Calculated properties

Compound	Symmetry	System	Theory	Remark	Result
Si3Ge (P-4m2) with As on 1.04% of the Si sites (3.8×10²⁰ cm⁻³)	-	ordered alloy, periodic array of neutral dopants, site beside 2 Si and 2 Ge, at the undoped r2SCAN lattice, site symmetry mm2, no spin-orbit coupling	DFT-r2SCAN	not checked against measurements; another form is close in energy, and other methods may prefer it; the sampled k-points may miss some valleys	EF − EC 0.287 eV
Rh(hfac)(CO)2 + AlCl3 → RhCl(CO)2 + Al(hfac)Cl2 (gas phase)	-	hfac: hexafluoroacetylacetonate	r2SCAN-D4//ωB97X-D3(BJ)	not checked against measurements	ΔHTS (298 K, singlet, step 2 of 2, vs. separated reactants) -85.8 kJ mol⁻¹
bare Si0.5Ge0.5(100), with buckled dimers (p(2×2))	-	surface Si atom (bonded to Si and 2 Ge, and to Cl of the adsorbate; 0.7 Å below the adsorbate-free surface's top heavy atom) beside intact adsorbed SiMe3Cl, coverage 0.82 per nm²	r2SCAN ΔSCF on r2SCAN+rVV10 geometries	its lab check passed, but had no case like this; one random arrangement of the alloy; at best metastable, as a reacted form is lower	Si 2p3/2 binding energy (referenced to the vacuum level of the adsorbate-free surface, calibrated to one measured line) 104.90 eV; Si 2p3/2 relative binding energy (substrate line set to zero) 0.69 eV; initial-state component of the Si 2p3/2 binding energy shift with respect to the substrate line 0.72 eV; final-state term of ΔEB(Si 2p3/2) relative to the substrate peak -0.03 eV
InP	-	Si on the In site (Si(In)), charge +1, Td symmetry, local vibrational mode: the 2nd highest of 2 found about its light atoms, 3-fold degenerate, in a phonon gap	RPBE at r2SCAN's lattice	its lab check passed, but had no case like this; further local modes may be missing	harmonic frequency calculated in the 64-atom host supercell with one k-point 204 cm-1
amorphous In-Ga oxide (In:Ga = 1:2)	-	O atom (bonded to 1 In and 2 Ga; 2.91 Å from the defect) at an O vacancy holding one H (charge +1; as H on metal; the missing O was bonded to 1 In and 2 Ga; nearest metals Ga at 1.8 Å, Ga at 1.9 Å, In at 2.1 Å, Ga at 3.0 Å and Ga at 3.3 Å)	DFT-r2SCAN	not checked against measurements; a learned potential made the glass; without the cell's charged background, about 0.2 eV higher per unit of positive charge; with the core hole its sign may differ	initial-state O 1s core-level binding energy shift relative to the O average in the defect-free film 0.70 eV; ΔEB(O 1s, initial state) with respect to the same site in the defect-free cell 0.08 eV
the gas-phase dissociative ionization e⁻ + Cr(CO)4(PH3) → Cr(CO)3(PH3) + CO⁺ + 2 e⁻	-	-	r2SCAN-D4//ωB97X-D3(BJ)	not checked against measurements	thermodynamic energy threshold E_thr at 0 K 15.77 eV
a-Al2O3 surface at a coverage of 7.2 F nm⁻²	-	etch step HCl(g) → Cl (on 1 Al) + H (on 1 O), with the surface's O-Al and O-Al parted (HCl splitting its H-Cl bond, starting over Al and O), computational cell spanning 1.11 nm² in the surface plane	r2SCAN+rVV10	a surface atom is also pulled from its site; one patch of a glass that a learned potential made; the surface is metastable, as it has a lower form	outward dipole moment of the cell with the products adsorbed, relative to the unreacted surface -0.09 e Å
interstitial W atom in organosilicate glass (SiCOH) with a single methyl group per Si	-	charge +1 e, most stable site in each amorphous cell, cell-averaged	DFT-r2SCAN	the glass is a bond-switching model	W Bader charge 1.75 e; total magnetization 1 μ_B
Ge(111):H (1 H per top Ge)	-	etch step (*Ge)GeH2F → *GeH + GeHF(g) (GeHF leaving), computational cell spanning 1.25 nm² in the surface plane	transition-state theory on HSE06-D3(BJ)//r2SCAN+rVV10 with a ωB97M-V cluster correction	r2SCAN+rVV10 missed its lab check on barriers	log (base 10) of the elementary rate constant for barrier crossing, in 1/s, at a temperature of 25 °C -16.1; log (base 10) of the elementary rate constant for barrier crossing, in 1/s, at a temperature of 250 °C -3.6; log (base 10) of the elementary rate constant for barrier crossing, in 1/s, at a temperature of 600 °C 3.1
Nb	Im-3m	interstitial B, most stable site, B next to 6 Nb, B taken from α-rhombohedral B	RPBE on rescaled r2SCAN geometries	the same calculation in r2SCAN missed its lab check on heats of solution	solution energy without ZPE correction 0.01 eV
gaseous SbH2Et	-	name: ethyldihydridoantimony	binary-encounter-Bethe (BEB) theory on G0W0 levels//ωB97X-D3(BJ)	not checked against measurements	Maxwellian electron-impact ionization rate coefficient at Te = 2 eV 4.6e-16 m³/s; Maxwellian electron-impact ionization rate coefficient at Te = 3 eV 3.4e-15 m³/s; Maxwellian electron-impact ionization rate coefficient at Te = 5 eV 2e-14 m³/s; Maxwellian electron-impact ionization rate coefficient at Te = 10 eV 9.5e-14 m³/s
reaction AlH3(N(CH3)3)* → AlH2(N(CH3)3)* + H* on Al-terminated Al3Ta(110) precovered with 17.9 Ta per nm²	-	1.4 nm² of surface per periodic cell	harmonic transition-state theory on rev-vdW-DF2	this method missed its lab check on clean surfaces' barriers; no saddle, as the path falls straight to the products; may be too fast, as any rise to the separated fragments isn't counted	log10 γ at 300 °C, γ = reaction probability per gas-surface collision 0.0
SnF4(001)	-	ligand transfer F* + BCl3 → Cl* + BFCl2, which hands Cl to a top Sn atom (originally bonded to 6 F; already with 1 Cl in place of as many F), 1.65 nm² cell	RPBE//r2SCAN+rVV10	r2SCAN+rVV10 missed its lab check on barriers; the product has a lower form	overall activation energy with desorption included, taken as the largest climb from any state to a later one 1.22 eV
tetragonal (P42/nmc) ZrO2 with Mg on 3.12% of the cation sites, compensating vacancies on 1.56% of the O sites and uncompensated vacancies on 3.12% of the O sites	-	stress-free, one quasi-random Zr31MgO61 cell	r2SCAN+rVV10	not checked against measurements	average ion-clamped dielectric constant ε∞ 5.52
amorphous InGaZnO_x (In/Ga/Zn molar ratio 3/2/1)	-	In atom (with a share of the trapped electrons; neighbours O at 2.15, 2.23, 2.24, 2.26 and 2.61 Å; nearest metal In at 3.12 Å; 4.34 Å from the defect) at interstitial H (charge -1; as a hydroxyl; nearest metals Ga at 2.5 Å, In at 2.6 Å, Zn at 2.6 Å, Zn at 3.0 Å and In at 3.1 Å)	LAK ΔSCF on r2SCAN geometries	not checked against measurements; a learned potential made the glass; it may ionize in a larger cell; metals trap two of the electrons, and in HSE06 such forms are almost never as stable as charge +1; includes a lasting rearrangement of the glass; without the cell's charged background, about 0.2 eV higher per unit of positive charge	ΔBE(In 3d) relative to the In mean in the defect-free film -0.33 eV
the reaction HCHO* → CH2* + O* on Rh(111) precovered with 6.0 Cl per nm²	-	1.01 nm² cell	harmonic transition-state theory on r2SCAN+rVV10//rev-vdW-DF2	the same calculation in rev-vdW-DF2 missed its lab check on clean surfaces' barriers; the slab's lower magnetic state isn't used	log10 kf(200 °C) in s⁻¹ -2.1; log10 kf(300 °C) in s⁻¹ 0.3; log10 kf(400 °C) in s⁻¹ 2.1; log10(k_rev/s⁻¹) at 300 °C, per site at unit coverages 2.2; log10 γ (reaction probability per gas-phase collision with the surface, no blocking by the layer, 300 °C) -9.1
(101) surface of α-cristobalite SiO2 with 4.9 Q³ silanols/nm²	-	band of the O-H stretch of hydrogen-bonded OH bonded to Hf and Si (one mode per cell) at the reacting site before the step O-HfBr3* + H2S → O-HfBr2(SH)* + HBr (earlier: HfBr4 binds at O-H and loses Br as HBr), cell covering 1.6 square nanometres	HSE06-D3(BJ)	not checked against measurements	IR band intensity per simulation cell (electric field along the surface normal) 0.0 km/mol
gas-phase dissociation VEt3(OH)⁻ → VEt2(OH) + C2H5⁻	-	-	ωB97M-V//ωB97X-D3(BJ)	not checked against measurements	dissociation energy D_0 3.63 eV
Sn diffusion in fcc Ir (bulk)	-	-	RPBE	the same calculation in r2SCAN missed its lab check	activation enthalpy of diffusion, including any defect formation enthalpy 3.62 eV
tetragonal perovskite BaTiO3	-	Pd on the Ti site (Pd(Ti))	DFT-r2SCAN	the perfect host is probably unstable at 0 K	palladium Bader net charge at a total defect charge of 0 1.48 e; palladium Bader net charge at a total defect charge of -1 1.28 e; palladium Bader net charge at a total defect charge of -2 1.08 e; palladium Bader net charge at a total defect charge of -3 0.72 e
unfunctionalized AlN(10-10)	-	ordered monolayer of the thiol C2H6S (R-SH → RS* + H*, R = ethyl, H* on a surface anion), Γ = 3.24 molecules nm⁻², 1/cell	r2SCAN+rVV10 on rev-vdW-DF2 geometries	this kind of calculation missed its lab check; such changes were mostly too negative	work function shift ΔΦ on coating (vacuum-level step, excluding band bending) -0.86 eV
perovskite-type SrZrO3 incorporating 1 Al on the Zr sublattice and 1 H in the interstices per 8 formula units	-	most favorable arrangement found, cell and ions relaxed, space group P1, pseudo-cubic axes with a ≤ b ≤ c, monodomain fixed-strain response at 0 K	DFT-PBEsol	not checked against measurements; the cell is polar, so this may be a frozen ferroelectric's response	c-axis relative permittivity between −1 and +1 MV/cm 43.3; induced polarization P_ind at E = 1 MV/cm (along c, stiffer polarity) 3.71 μC/cm²; U_stored (1 MV/cm, E ∥ c, stiffer polarity) 1.85 J/cm³; ΔPc at 1 MV/cm (E ∥ c, softer sense) 3.77 μC/cm²; stored energy density at 1 MV/cm along c (softer field polarity) 1.88 J/cm³
Cl-modified Si(100) (10.2 Cl nm⁻² added to the bare p(2×2) buckled-dimer reconstruction)	-	one impact of a neutral 25 eV Kr atom, perpendicular incidence, target point 0.1 Å from the highest Si, line 1.85 Å from Cl lying 1.0 Å above the top and 0.10 Å from Si lying at the top, substrate at 0 K, depth zero at the host's highest atom and negative above it	r2SCAN molecular dynamics	one trajectory, not a mean	slab KE at t = 77.1 fs 11.01 eV; slab KE at t = 119.1 fs 11.43 eV; slab KE at t = 245.1 fs 8.79 eV; slab KE at t = 371.1 fs 7.71 eV; slab KE at t = 497.1 fs 6.65 eV; slab KE at t = 623.1 fs 5.83 eV
amorphous Si2N2O with 1.7 NH2, 3.4 OH and 3.4 NH per nm²	-	etch step (*N)(*O)2Si(NH2) + HF(g) + HF(g) → (*N)(*O)2SiF + HF(g) + NH3(g) (HF replacing NH2, with a second HF as the proton's relay), at the Si that starts bonded to O at 1.63, O at 1.64, N at 1.71 and N at 1.72 Å, whose 1.71 Å bond breaks, 1.18 nm² cell	HSE06-D3(BJ)//r2SCAN+rVV10	one patch of a glass that a learned potential made; one site of one small amorphous model; the surface is metastable, as it has a lower form	computed thin-slab energy gap before the reaction step, taking surface states into account 5.19 eV; vacuum-referenced highest occupied eigenvalue of the slab prior to the step -6.25 eV; slab LUMO energy vs. vacuum before the reaction step -1.06 eV
amorphous In-Zn oxide (In:Zn = 5:1)	-	Zn atom (bonded to 4 O at 1.89 to 2.02 Å), defect-free, quenched sample 5	HSE06 on r2SCAN geometries	such values missed their lab check; a learned potential made the glass	⁶⁷Zn quadrupolar coupling constant C_Q -24.3 MHz
second transition state in the aqueous cleavage of the Hf-N bond of HfF3-NHHf(OH)3 (a cluster model of the oxidised surface of a nitride of Hf) by HF2⁻	-	3 further explicit waters, etchant at 1 mol/L, a path on which the metal first binds the new group; at this point: Hf-F forms and H transfer	B3LYP-D4/C-PCM	-	Hf–N distance to the leaving group 2.251 Å; magnitude of the imaginary vibrational frequency 121 cm-1; d(Hf–F) of the forming bond 2.953 Å; angle between the incoming and leaving groups at the reaction center 63 deg
non-crystalline Ga-Zn oxide of metal composition Ga:Zn = 1:2	-	O atom (bonded to 3 Ga; 3.09 Å from the defect) at interstitial H (charge -1; as H on metal; nearest metals Zn at 1.6 Å, Zn at 1.7 Å, Ga at 2.7 Å, Zn at 3.0 Å and Ga at 3.5 Å)	HSE06 on r2SCAN geometries	such values missed their lab check; a learned potential made the glass; usually not the lowest form at this charge; includes a lasting rearrangement of the glass	C_Q(¹⁷O) 6.15 MHz
HfSiO4	I41/amd	N–N complex (N(O)–N(O)), charge -1, spin 1/2, about C1 symmetry, nucleus: Hf with 2 N at 2.03 to 2.24 Å and 6 O at 2.15 to 2.36 Å, 2.24 Å from the atom with the most spin	PBEsol on HSE06 geometries	this charge is never the stable one; the isotropic part lacks core polarization	A_iso(¹⁷⁷Hf) -17.2 MHz; axial part (A∥ − A_iso)/2 of the ¹⁷⁷Hf hyperfine tensor -0.60 MHz
h-BN	P63/mmc	Be–Be complex (Be(B)–Be(B)), at the measured lattice, charge 0, spin 1, about C1 symmetry, nucleus: B with 3 N at 1.44 to 1.46 Å, 3.97 Å from the atom with the most spin	DFT-HSE06	in a test radical the isotropic part was over 25% off the all-electron value	isotropic hyperfine parameter a for ¹¹B -9.98 MHz; b(¹¹B) (A∥ = a + 2b) 1.66 MHz
amorphous In-Ga oxide (In:Ga = 1:5)	-	O atom (bonded to 1 In and 2 Ga; 3.06 Å from the defect) at an O vacancy (charge 0; the missing O was bonded to 3 Ga; nearest metals Ga at 1.9 Å, Ga at 2.2 Å, Ga at 2.4 Å, Ga at 2.6 Å and Ga at 3.9 Å)	LAK on r2SCAN geometries	such values missed their lab check; a learned potential made the glass; the sign means little, as η is near 1	C_Q(¹⁷O) -4.60 MHz
monoclinic ZrO2	P21/c	C–Y complex (C(O)–Y(Zr)), lowest-energy configuration for each charge state	DFT-HSE06	the supercell may bias an open shell's anisotropy; not checked against measurements	ε(+2/0) − E_VBM at ΔV/V = -1.5% (hydrostatic) 3.271 eV; ε(+2/0) − E_VBM at -2% biaxial (001) strain 3.345 eV; ε(+2/0) − E_VBM at +2% biaxial (001) strain 3.157 eV; ε(+2/0) − E_VBM under [100] uniaxial stress at -1% strain 3.261 eV; ε(+2/0) − E_VBM under [100] uniaxial stress at +1% strain 3.172 eV
cubic AlP	-	I on the P site (I(P))	r2SCAN with HSE06 band edges	a charge may not be stable; such peaks were too low in GaN	Eem (radiative h⁺ capture, initial charge +1) 1.58 eV